Simulation summary

MgHgSi2P4 in I-4
functional: DFT-r2SCAN
band gap's slope at 300 K (by vibrations at a fixed lattice): -0.41 meV/K
band gap's zero point shift (by vibrations at a fixed lattice): -89 meV
band gap's shift at 300 K (by vibrations at a fixed lattice): -169 meV

Fr₂PdCl₆ in #225
functional: DFT-r2SCAN
band gap's slope at 300 K: -1.18 meV/K
band gap's zero point shift: -195 meV
band gap's shift at 300 K: -457 meV
band gap's change from 0 to 300 K: -262 meV
mean electronic permittivity: 3.30

beta-Al2TiO5 in Cmcm
functional: DFT-r2SCAN
band gap's slope at 300 K: -0.35 meV/K
band gap's zero point shift: -625 meV
band gap's shift at 300 K: -659 meV
band gap's change from 0 to 300 K: -34 meV
mean electronic permittivity: 3.90

Li7NbO6 in R3
functional: DFT-r2SCAN
band gap's slope at 300 K: -0.84 meV/K
band gap's zero point shift: -887 meV
band gap's shift at 300 K: -1008 meV
band gap's change from 0 to 300 K: -121 meV
mean electronic permittivity: 3.40

BaP4Te2 in Pnma
functional: DFT-r2SCAN
band gap's slope at 300 K (by vibrations at a fixed lattice): -0.53 meV/K
band gap's zero point shift (by vibrations at a fixed lattice): -81 meV
band gap's shift at 300 K (by vibrations at a fixed lattice): -199 meV

ordered Mg₀.₂₅Zn₀.₇₅O in #31
functional: DFT-r2SCAN
band gap's slope at 300 K (by thermal expansion): -0.03 meV/K
band gap's zero point shift (by thermal expansion): -18 meV
band gap's shift at 300 K (by thermal expansion): -19 meV

MgHf₂O₅ in #63
functional: DFT-r2SCAN
band gap's slope at 300 K (by thermal expansion): -0.09 meV/K
band gap's zero point shift (by thermal expansion): -27 meV
band gap's shift at 300 K (by thermal expansion): -42 meV

ordered W₀.₂₅Mo₀.₇₅Se₂ in #187
functional: DFT-r2SCAN
band gap's slope at 300 K (by vibrations at a fixed lattice): -0.18 meV/K
band gap's zero point shift (by vibrations at a fixed lattice): -30 meV
band gap's shift at 300 K (by vibrations at a fixed lattice): -66 meV

fluorite calcium fluoride
functional: DFT-r2SCAN
band gap's slope at 300 K (by thermal expansion): -0.35 meV/K
band gap's zero point shift (by thermal expansion): -70 meV
band gap's shift at 300 K (by thermal expansion): -135 meV

Mg2FeH6 in Fm-3m
functional: DFT-r2SCAN
band gap's slope at 300 K (by thermal expansion): -0.08 meV/K
band gap's zero point shift (by thermal expansion): -37 meV
band gap's shift at 300 K (by thermal expansion): -51 meV

Sr₂ScSbO₆ in #14
functional: DFT-r2SCAN
band gap's slope at 300 K (by vibrations at a fixed lattice): -0.72 meV/K
band gap's zero point shift (by vibrations at a fixed lattice): -577 meV
band gap's shift at 300 K (by vibrations at a fixed lattice): -687 meV

B3 beryllium selenide
functional: DFT-r2SCAN
band gap's slope at 300 K (by vibrations at a fixed lattice): -0.33 meV/K
band gap's zero point shift (by vibrations at a fixed lattice): -155 meV
band gap's shift at 300 K (by vibrations at a fixed lattice): -208 meV

Mg₂(BO₃)F in #62
functional: DFT-r2SCAN
band gap's slope at 300 K (by thermal expansion): -0.16 meV/K
band gap's zero point shift (by thermal expansion): -67 meV
band gap's shift at 300 K (by thermal expansion): -90 meV

CoSb2-type rhodium diphosphide
functional: DFT-r2SCAN
band gap's slope at 300 K (by vibrations at a fixed lattice): -0.32 meV/K
band gap's zero point shift (by vibrations at a fixed lattice): -77 meV
band gap's shift at 300 K (by vibrations at a fixed lattice): -135 meV

Ca₂ZnN₂ in #139
functional: DFT-r2SCAN
band gap's slope at 300 K (by vibrations at a fixed lattice): -0.26 meV/K
band gap's zero point shift (by vibrations at a fixed lattice): -209 meV
band gap's shift at 300 K (by vibrations at a fixed lattice): -247 meV

tin selenide in #11
functional: DFT-r2SCAN
remark: The slope is steeper than 3 meV/K, far beyond any that we have tested, so it's doubtful; By 300 K the gap moves by over half of itself, which is too much for a theory of second order
band gap's slope at 300 K (by vibrations at a fixed lattice): -4.99 meV/K
band gap's zero point shift (by vibrations at a fixed lattice): -219 meV
band gap's shift at 300 K (by vibrations at a fixed lattice): -1536 meV

delafossite CuGaO2 in R-3m
functional: DFT-r2SCAN
band gap's slope at 300 K (by vibrations at a fixed lattice): -0.28 meV/K
band gap's zero point shift (by vibrations at a fixed lattice): -204 meV
band gap's shift at 300 K (by vibrations at a fixed lattice): -255 meV

Mg6GeO8 in Fm-3m
functional: DFT-r2SCAN
band gap's slope at 300 K: -0.83 meV/K
band gap's zero point shift: -709 meV
band gap's shift at 300 K: -816 meV
band gap's change from 0 to 300 K: -107 meV
mean electronic permittivity: 3.00

Cu2SiS3 in Cmc21
functional: DFT-r2SCAN
band gap's slope at 300 K (by vibrations at a fixed lattice): -0.40 meV/K
band gap's zero point shift (by vibrations at a fixed lattice): -110 meV
band gap's shift at 300 K (by vibrations at a fixed lattice): -181 meV

Y₃CuGeS₇ in #173
functional: DFT-r2SCAN
band gap's slope at 300 K (by thermal expansion): -0.06 meV/K
band gap's zero point shift (by thermal expansion): -3 meV
band gap's shift at 300 K (by thermal expansion): -17 meV

ordered Ga₀.₈₇₅Al₀.₁₂₅Sb in #216
functional: DFT-r2SCAN
band gap's slope at 300 K (by vibrations at a fixed lattice): -0.21 meV/K
band gap's zero point shift (by vibrations at a fixed lattice): -21 meV
band gap's shift at 300 K (by vibrations at a fixed lattice): -71 meV

ZnGeAsP in I212121
functional: DFT-r2SCAN
band gap's slope at 300 K (by vibrations at a fixed lattice): -0.29 meV/K
band gap's zero point shift (by vibrations at a fixed lattice): -48 meV
band gap's shift at 300 K (by vibrations at a fixed lattice): -107 meV

CaY2O4 in Fd-3m
functional: DFT-r2SCAN
band gap's slope at 300 K (by thermal expansion): -0.11 meV/K
band gap's zero point shift (by thermal expansion): -3 meV
band gap's shift at 300 K (by thermal expansion): -5 meV

orthorhombic BaZn₂As₂
functional: DFT-r2SCAN
band gap's slope at 300 K: 0.00 meV/K
band gap's zero point shift: -23 meV
band gap's shift at 300 K: -20 meV
band gap's change from 0 to 300 K: 3 meV
mean electronic permittivity: 12.50